Simulation summary

At the LAK level, GeTiCSn in Pmm2 (remark: doubtful: it includes the strain energy of another functional's geometry) shows a formation enthalpy of 0.45 eV per atom.
At the MACE-MPA-0 (machine-learned potential) level, HfZr4O10 in R-3m (at 5 GPa) shows an atomic volume of 11.1 Å^3/atom.
At the DFT-PBE level, a 2D slab of SnSSe (remark: doubtful) shows an E_vac − E_CBM of 5.12 eV.
According to DFT (LDA), PbCdSTe in R3m (cell parameters taken from CdHgSTe) (remark: doubtful) has a me* of 0.54 mₑ.
According to DFT-PBE, ordered Hf0.5Ti0.5Si2 in Amm2 has an atomic volume of 15.4 Å^3/atom.
At the DFT-PBE level, VMgO3 in Pm-3m shows a formation enthalpy of -2.14 eV per atom.
At the DFT-PBE level, Hf2Ge in I4/mcm ((001) plane strained biaxially by +2%, remaining dimensions unchanged) shows a mean nearest-neighbor separation of 2.810 angstrom, a shortest center-to-vertex distance in the Hf coordination polyhedron of 2.884 angstrom and a longest Hf bond length in the first coordination shell of 3.618 angstrom.
At the LDA (VWN) level, Ti2CS2 in I4/mmm (-1% biaxial strain parallel to (001)) shows a calculated band-gap energy of 0.00 eV.
According to r2SCAN+D3(BJ)-ATM, ordered W0.5Mo0.5Se2 in Pmmn (ε_[010] = +1%, uniaxial) has a lowest zone-center optical phonon frequency (negative if imaginary) of 20.07 cm^-1.
According to HSE06@PBE, Zn3SeTe2 in P3m1 has a calculated band-gap energy of 1.46 eV.
According to DFT-r2SCAN, BaCuSb in P63/mmc (at 1 GPa) has an electronic DOS in a window of about ±0.2 eV centered on the Fermi energy of 0.081 states/eV per atom.
At the DFT-PBEsol level, ordered In0.5Ga0.5P0.5Sb0.5 in P3m1 (under 1.5 GPa pressure) shows a lattice parameter a of 4.190 angstrom, a cell parameter along the c axis of 6.909 angstrom, a density of 5.332 g/cm³ and a mean nearest-neighbor separation of 2.464 angstrom.
According to DFT-PBE, ScInO3 in C2/m (remark: doubtful: it includes the strain energy of another functional's geometry) has a formation enthalpy of -2.47 eV per atom.
At the DFT-PBE level, Ag3BO3 in R-3c shows a me* of 0.58 mₑ.
According to DFT-PBEsol, body-centered cubic Pt (remark: doubtful: it includes the strain energy of another functional's geometry) has an energy with respect to the hexagonal close-packed structure of 46.16 meV/atom.
According to DFT-PBEsol, WSnO5 in Pmc21 (remark: doubtful) has a harmonic average of the effective mass of holes over crystal directions of 3.574 mₑ.